First-principles data

Q: What does mBEEF give for a neutral O vacancy in Ir2InO6 in P-31m (27-atom cell)?
A: The average DOS within approximately ±0.4 eV of the Fermi level is 0.504 states/eV per atom, the spin polarization near the Fermi level is -9.50 %, the total spin moment ms of the cell is 3.773 μB and the max. atomic spin moment ms is 0.483 μB.

Task: estimate the DFT-LDA result for the (110) surface of Cs2Ga2As2O in C2/m (3.8 Å film).
Answer: calculated band gap Eg 1.1 eV

Task: estimate the DFT (PBEsol) result for ordered HfS0.75SeTe0.25 in #156.
Answer: average DOS within approximately ±0.4 eV of the Fermi level 0.206 states/eV per atom

Task: estimate the HSE06 hybrid DFT result for neutral interstitial O (O_i) in Ge2Si5C in #38 (32-atom supercell, elemental reference states) (remark: doubtful: it includes the strain energy of another functional's geometry).
Answer: formation enthalpy -3.1 eV

Q: What does PET-OMat-S (machine-learned potential) give for an Al-on-Co substitution (Al_Co) in YCoSn in #62 (substituted fraction x = 1/8)?
A: The substitutional energy is 0.1 eV.

Q: What does r2SCAN meta-GGA give for a thin film exposing the (111) face of platinum (thickness ≈ 9 Å, Ni substituted for the outermost Pt)?
A: The average DOS within approximately ±0.2 eV of the Fermi level is 0.789 states/eV per atom, the spin polarization near the Fermi level is -49.39 % and the max. atomic spin moment ms is 1.014 μB.

Task: estimate the DFT (PBEsol) result for Zn substituting for Cu (site 2 of 2) in CuBiO2 in P-1 (1 in 6) (remark: doubtful: it relaxed to a cell whose proportions differ from the given one's by over 8%).
Answer: calculated largest energy gap near the Fermi level 0.586 eV and calculated occupied-unoccupied gap 0.000 eV

Task: estimate the r2SCAN+D3(BJ) result for an ultrathin sheet of ordered InTe0.125S0.25Se0.625 in #6 (2-layer stack).
Answer: energy of cleavage 0.3 J/m²

Q: What does MACE-MPA-0 (machine-learned potential) give for MnNiN2 in I-42d?
A: The stiffness matrix element C44 is 40.04 GPa, the Poisson's ratio (Voigt–Reuss–Hill average) is 0.370, the longitudinal acoustic velocity (polycrystalline average) is 5.540 km s⁻¹, the transverse wave speed cT in a polycrystalline solid is 2.518 km s⁻¹ and the Debye temperature from elastic constants is 393.3 K.

Q: What does DFT-LDA give for the (010) ZrTi2WN2 surface in #38 (thickness t = 6.9 Å) (remark: doubtful: it includes the strain energy of another functional's geometry)?
A: The surface energy per unit area is 2.6 J/m².

Q: What does MS-PBEl give for neutral interstitial H (H_i) in ordered Sc0.5Ga0.125Al0.375N in #8 (32-atom supercell, elemental reference states) (remark: doubtful: it includes the strain energy of another functional's geometry)?
A: The formation enthalpy is 2.1 eV.

Q: What does MS-PBEl give for neutral antisite Sb on the Bi sublattice (Sb_Bi) in Ca4Bi2Sb in #122 (supercell of 28 atoms)?
A: The average DOS within approximately ±0.4 eV of the Fermi level is 0.583 states/eV per atom.

Q: What does HSE06 hybrid DFT give for a Hf-on-Pb substitution (Hf_Pb) (6-fold site) in minium (red lead) (substituted fraction x = 1/12) (remark: doubtful: two programs disagree under PBEsol)?
A: The substitutional energy is -8.1 eV.

Task: estimate the DFT-LDA result for CuAgSn2Zn2Mn2Se8 in #5.
Answer: net magnetic moment μ 0.5 Bohr magnetons per atom

Task: estimate the r2SCAN meta-GGA result for a Zr-on-vanadium substitution (Zr_V) (site 1 of 3) in NbVNi in #38 (substituted fraction x = 1/12).
Answer: cell parameter a 8.091 Å, b-axis lattice constant 4.903 Å, unit-cell edge length c 8.515 Å, ⟨d⟩ from the doped site to its 6 NNs 2.561 Å and ΔV_atom/V_atom 1.724 %

Q: What does rev-vdW-DF2 give for HfRe2S3Se2Te in #8?
A: The calculated band gap Eg is 0.3 eV.

Task: estimate the DFT (PBEsol) result for a neutral Al-site vacancy (V_Al) (site 2 of 3) in ordered In0.5Ga0.125Al0.375N in #8 (supercell of 32 atoms) (remark: doubtful: the cell, or its vacuum, may be too small for this result).
Answer: total spin moment ms of the cell 1 μB and max. atomic spin moment ms 0.468 μB

Q: What does DFT (PBEsol) give for TaCrMo4 in #10?
A: The mean atomic volume is 15 A^3/atom.

Q: What does HSEsol give for a Zn-on-Al substitution (Zn_Al) (site 1 of 3) in AgAl in #156 (x_Zn = 16.7%)?
A: The average DOS within approximately ±0.4 eV of the Fermi level is 0.248 states/eV per atom.

Q: What does HSE06 hybrid DFT give for KSrCaBiO5 in #44?
A: The mean atomic volume is 16 A^3/atom.

Q: What does r2SCAN meta-GGA give for a Li-on-Si substitution (Li_Si) (site 2 of 3) in pentaniobium trisilicide in #69 (substituted fraction x = 1/12) (remark: doubtful)?
A: The substitutional energy is 2.6 eV.

Q: What does DFT (PBEsol) give for CoMg3In in P4/mmm?
A: The E_f is 0.2 eV/atom.

Task: estimate the HISS result for Nb3MoCo2Cu2 in #99.
Answer: calculated band gap Eg 0.0 eV

Task: estimate the r2SCAN meta-GGA result for Hf3FeCo2 in #164.
Answer: average DOS within approximately ±0.4 eV of the Fermi level 0.441 states/eV per atom, spin polarization near the Fermi level 50.90 % and max. atomic spin moment ms 1.342 μB

Q: What does PBEsol+D3(BJ) give for the (100) surface of BaZnO2 in Pnma (9.0 Å film)?
A: The calculated band gap Eg is 1.7 eV.

Q: What does SevenNet-0+D3(BJ) (machine-learned potential) give for a neutral N-on-Ag antisite defect in AgCN<sub>4</sub>H<sub>4</sub> in P-1 (40-atom supercell, elemental reference states)?
A: The formation enthalpy is 3.0 eV.

Q: What does BLYP give for the (100) ordered Sc0.4In0.4Ga0.2N surface in #12 (thickness t = 4.6 Å)?
A: The work function is 4.3 eV.

Q: What does r2SCAN meta-GGA give for an As-on-Zn substitution (As_Zn) in ZnN6 in #5 (substituted fraction x = 1/4)?
A: The calculated occupied-unoccupied gap is 1.209 eV.

Q: What does DFT (PBEsol) give for UCu5 in #216?
A: The cell parameter a is 6.909 Å.
In the lab, it shows a = 7.021 Å (AuBe5 type).

Task: estimate the r2SCAN meta-GGA result for a thin film exposing the (100) face of Nb4SiBi2 (ca. 10 Å thick, in the ordered crystal's own setting).
Answer: average DOS within approximately ±0.2 eV of the Fermi level 0.719 states/eV per atom

Task: estimate the HSE06 hybrid DFT result for neutral antisite Ni on the Al sublattice (Ni_Al) (site 4 of 7) in Rh3CoNi3Al7 in #1 (28-atom supercell, elemental reference states) (remark: doubtful: it includes the strain energy of another functional's geometry).
Answer: formation enthalpy 1.7 eV

Task: estimate the revTPSS result for CaRhGe3 in #107.
Answer: average DOS within approximately ±0.4 eV of the Fermi level 0.367 states/eV per atom